DFT results

With r2SCAN meta-GGA, we obtain for ordered Cs0.5Rb0.5F [P4/mmm] a calculated density of 4.891 g/cm3, an average nearest-neighbor distance ⟨d_NN⟩ of 3.023 Å, a lattice parameter a of 3.523 Å, a cell parameter along the c axis of 7.015 Å and a mean F-site bond distance (CN = 14) of 3.249 Å.
Calculations on ordered InP0.5As0.5 [P3m1] with HSE06 hybrid DFT (remark: without LO-TO splitting) yield a highest phonon wavenumber at q = 0 (without LO–TO splitting) of 333 cm^-1.
With GGA-PBEsol, we obtain for Ta4CN [C2/m] a ΔH_f of -0.82 eV/atom.
With r2SCAN meta-GGA, we obtain for SnB2TiO6 [R-3] a reciprocal of the direction-averaged inverse hole effective mass of 1.095 mₑ.